DFT results

HSE06 on r²SCAN geometries run on amorphous InGaZnO4, O atom (bonded to 1 In, 1 Ga and 2 Zn; 2.87 Å from the defect) at interstitial H (charge +1; as a hydroxyl; nearest metals Zn at 2.5 Å, Zn at 2.5 Å, In at 2.6 Å, Zn at 2.7 Å and Ga at 3.1 Å) (remark: such values missed their lab check; a learned potential made the glass; includes a lasting rearrangement of the glass; the sign means little, as η is near 1) finished: C_Q (e²qQ/h) of ¹⁷O = 2.15 MHz